Computed values

WC gives PbZn4S3Te2 (I4/mmm) a mean density of states in a window of roughly ±0.2 eV centred on EF of 0.229 states/eV per atom. LDA gives TiCr5Ga2 (P-4m2) (+3% [100] uniaxial strain) a mean density of states in a window of roughly ±0.2 eV centred on EF of 0.816 states/eV per atom. LDA gives HfFeCoIn (F-43m) (cell parameters taken from TiFeCoIn) a mean density of states in a window of roughly ±0.2 eV centred on EF of 0.226 states/eV per atom, an average Fermi velocity of 2.740 10⁵ m/s and a largest single-site spin moment (m_max) of 0.000 μ_B. BEEF-vdW gives ScPdGa (P-62m) a mean density of states in a window of roughly ±0.2 eV centred on EF of 0.645 states/eV per atom. PBEsol predicts that TiWRu3Co3 (P-4m2) ((100) plane strained biaxially by +1%) has a mean density of states in a window of roughly ±0.2 eV centred on EF of 1.092 states/eV per atom, an E(ε) − E(0) of 2.462 meV atom⁻¹ and a direction-averaged in-plane stress σip (positive for tension) of 3.100 GPa. PBEsol predicts that Sc2PdSb3 (P-4m2) (remark: doubtful) has a mean density of states in a window of roughly ±0.2 eV centred on EF of 0.635 states/eV per atom. PBEsol gives Au5Al3 (Cmmm) a mean density of states in a window of roughly ±0.2 eV centred on EF of 0.229 states/eV per atom. vdW-DF-cx gives Cd4IrAuIn2 (P-6m2) a mean density of states in a window of roughly ±0.2 eV centred on EF of 0.255 states/eV per atom. HSE06 predicts that VPt4Si5 (P3m1) (+1.6% biaxial strain in the (0001) plane) has a mean density of states in a window of roughly ±0.2 eV centred on EF of 0.246 states/eV per atom, an E(ε) − E(0) of 8.236 meV atom⁻¹ and a direction-averaged in-plane stress σip (positive for tension) of 5.072 GPa. BLYP predicts that BaRh2S6 (P-31m) has a mean density of states in a window of roughly ±0.2 eV centred on EF of 0.497 states/eV per atom. r2SCAN gives cubic Ti3Sb ((001) plane strained biaxially by -0.8%) a mean density of states in a window of roughly ±0.2 eV centred on EF of 1.580 states/eV per atom, an E(ε) − E(0) of 1.987 meV atom⁻¹ and a direction-averaged in-plane stress σip (positive for tension) of -2.020 GPa. r2SCAN gives ZrGaAl2 (I4/mmm) a mean density of states in a window of roughly ±0.2 eV centred on EF of 0.287 states/eV per atom and an average Fermi velocity of 7.255 10⁵ m/s.